Calculated properties

Mn1 Se4 V1 (C2/m) was studied in r2SCAN+rVV10, where its bulk modulus K equals 41 GPa.

Within r²SCAN, O9 Se2 V2 (P2₁/c) is found to have a bulk modulus K of 45 GPa.